First-principles data

When a dangling-bond center P2O≡In• near the interface between HfO2 and an In-terminated InP(001) substrate (0.9 Å into the InP from interface 2, the lower cation-terminated (001) face of InP against HfO2, total charge 0, reaction: In-H → bare In + H in a nearby bond) is calculated with RPBE + transition-state theory with a kT/h prefactor (remark: one path at one site in one model; the bonds that change differ from those named; not checked against measurements), the log10 of the zero-point-corrected forward rate per second (at 125 °C) is -6.2 and the log10 of the zero-point-corrected forward rate per second (at 400 °C) is 1.8.